Simulation summary

1. film of cubic TaN (100) on monoclinic TaTe2 (20-1): r2SCAN+rVV10 work of separation 1.39 J/m², shortest distance across 2.86 Å, contact potential -1.98 eV
2. face-centered cubic Rh (111) on trigonal AlPO4 (0001): r2SCAN+rVV10 with HSE06 band edges (remark: this method failed a lab check: a barrier's change between two metals on one substrate) electron barrier 3.77 eV, hole barrier 4.07 eV
3. Y5Zr3N8 (R-3m): r²SCAN volume 13.5 Å³/atom
4. P3121 Te(10-10) on P-421m BaSe3(100): r2SCAN+rVV10 with HSE06 band edges valence offset (film less substrate) 1.11 eV, conduction offset (film less substrate) -0.331 eV
5. monolayer GaTe in contact with Ti2CCl2: r2SCAN+rVV10 unrelaxed work of separation 0.227 J/m², spacing 3.64 Å, work function of the contact 4.37 eV, change of vacuum level on adding the sheet 0.0481 eV
6. cubic Dy2FeGa6 (Fm-3m): r²SCAN energy of formation -0.54 eV/atom
7. P2/c InTaO4(010) on P3221 SiO2(10-10): r2SCAN+rVV10 with HSE06 band edges valence offset (film less substrate) -0.534 eV
8. Ni (111) on HfO2 (−111) (baddeleyite type): r2SCAN+rVV10 with HSE06 band edges electron barrier 2.27 eV; vs measured: Ni on HfO2: Schottky barrier for electrons = 3.4 eV (ALD film on (100) Si, internal photoemission)
9. film of cubic TiN (100) on cubic InP (100): r2SCAN+rVV10 shortest distance across 2.33 Å, interface dipole -1.13 eV
10. B2 TbZn (111) on hexagonal MoSe2 (0001): r2SCAN+rVV10 with HSE06 band edges (remark: this method failed a lab check: a barrier's change between two metals on one substrate; 4f levels left out) electron barrier 0.416 eV, hole barrier 0.986 eV
11. Fm-3m Cu(111) on Fm-3m SrSe(100): r2SCAN+rVV10 (remark: this method failed a lab check: work of separation) work of separation 0.962 J/m²
12. film of orthorhombic Mo2C (101) on t-ZrO2 (101): r2SCAN+rVV10 shortest distance across 2.09 Å, interface dipole -0.237 eV
13. film of trigonal Ti3O (0001) on α-W (111): r2SCAN+rVV10 work of separation 4.85 J/m², shortest distance across 2.38 Å, contact potential 0.391 eV
14. film of hexagonal BaAgP (10-12) on orthorhombic GeSe (100), coincidence cell 2: r2SCAN+rVV10 work of separation 0.878 J/m², shortest distance across 2.40 Å, interface dipole -1.15 eV
15. film of rhombohedral LaAlO3 (10-14) on cubic SrO (100), coincidence cell 2: r2SCAN+rVV10 work of separation 0.833 J/m², shortest distance across 2.34 Å, interface dipole 2.01 eV
16. film of FeB-type TiB (210) on α-W (100): r2SCAN+rVV10 work of separation 6.19 J/m², shortest distance across 2.10 Å, contact potential -0.159 eV